Simulation summary

Task: estimate the DFT (PBEsol) result for strontium manganese tin oxide (Sr2MnSnO6) [I4/m].
Answer: total magnetic moment per atom 0.30 Bohr magnetons per atom

Q: What does HISS give for Al2PSb [Pmc21] (+2.4% uniaxial strain along [001])?
A: The computed electronic band gap is 1.76 eV.

Task: estimate the rev-vdW-DF2 result for intermetallic Co3Ag2Sn [C2/m].
Answer: total magnetic moment per atom 0.80 Bohr magnetons per atom

Task: estimate the DFT (PBEsol) result for zirconium titanium hafnium nitride (ZrTiHfN3) [Imm2] (on the lattice of ZrTiNbN3).
Answer: DOS within ~0.2 eV of EF 0.368 states/eV per atom, Drude plasma energy ħω_p averaged over directions 7.773 eV and directionally averaged resistivity–mean free path product 6.883 10⁻¹⁶ Ω m²

Q: What does r2SCAN meta-GGA give for zirconium ruthenium silicide (ZrRu2Si2) [I4/mmm] (on the lattice of ZrNi2Si2)?
A: The resistivity ρ at 300 K is 14.2 μΩ-cm.

Task: estimate the SCAN result for lithium silver iridium chloride (Li2AgIrCl6) [P-3m1].
Answer: electron band mass 1.28 m_e

Q: What does DFT-LDA give for calcium lutetium sulfide (CaLuS2) [P4/mmm] (on the lattice of CaLaS2)?
A: The DOS within ~0.2 eV of EF is 0.321 states/eV per atom and the mean carrier speed at the Fermi energy is 7.221 10⁵ m/s.

Q: What does rSCAN give for Ba2NCl [R-3m]?
A: The cell volume per atom is 27.6 Å³/atom.

Task: estimate the DFT (PBEsol) result for Cu3Ag [I4/mmm] (on the lattice of Cu3In) (remark: without LO-TO splitting).
Answer: top zone-centre optical mode 199 cm-1

Task: estimate the PET-OMAD-S+D3(BJ) (machine-learned potential) result for strontium lutetium oxide (SrLu2O4) [Cmcm].
Answer: cell volume per atom 13.6 Å³/atom

Q: What does SevenNet-0 (machine-learned potential) give for ruthenium nickel aluminum germanide (RuNi2Al2Ge) [I4/mmm]?
A: The cell volume per atom is 12.8 Å³/atom.

Q: What does PET-MAD-S 1.6 (machine-learned potential) give for Mg3Zn3S2TeSe3 [Cm]?
A: The ΔHf is -1.14 eV/atom.

Task: estimate the DFT (PBEsol) result for GaAsS4 [I-4] (at 4.5 GPa).
Answer: static dielectric constant ε0 12.5

Task: estimate the r2SCAN meta-GGA result for intermetallic Nb4CuGa [I422] (remark: without LO-TO splitting).
Answer: top zone-centre optical mode 285 cm-1

Task: estimate the r2SCAN meta-GGA result for manganese aluminium boride MAB phase (+1% uniaxial strain along [100]).
Answer: total magnetic moment per atom 0.19 Bohr magnetons per atom

Task: estimate the rVV10 result for KH4WNS4 [I-4].
Answer: electron band mass 0.97 m_e

Q: What does rVV10 give for bismuth selenide bromide (BiSeBr) [P21/m] (+1.12% shear strain between [010] and [100])?
A: The lowest ω_opt(Γ) (< 0 if imaginary) is 27.03 cm-1.

Q: What does HSE06 hybrid DFT give for KMgCuS2 [P2/c] (+4.5% shear strain between [001] and [010])?
A: The computed electronic band gap is 3.64 eV.

Task: estimate the r2SCAN meta-GGA result for strontium hexafluorozirconate (SrZrF6) [Fm-3m].
Answer: ΔHf -4.11 eV/atom

Q: What does HSE06 hybrid DFT give for Ti2Rh2AsP [P-4m2] (remark: without LO-TO splitting)?
A: The top zone-centre optical mode is 337 cm-1.

Task: estimate the HSE06 hybrid DFT result for Ta3MoAs4 [C2].
Answer: cell volume per atom 16.8 Å³/atom

Q: What does PBEsol0 give for Ruddlesden-Popper Ba2SnO4 [I4/mmm] (+1.5% shear strain between [001] and [100]) (remark: without LO-TO splitting)?
A: The top zone-centre optical mode is 639 cm-1.

Task: estimate the SevenNet-l3i5 (machine-learned potential) result for mercury thallium lead chloride (HgTl2PbCl4) [C2/m] (-3% biaxial strain in the (100) plane).
Answer: strain energy Es 2.787 meV per atom and average in-plane normal stress (+ tensile, − compressive) -0.461 GPa

Task: estimate the DFT-LDA result for silver copper thallium sulfide (AgCuTl2S4) [I-4] (remark: doubtful: it includes the strain energy of another functional's geometry).
Answer: ΔHf -0.28 eV/atom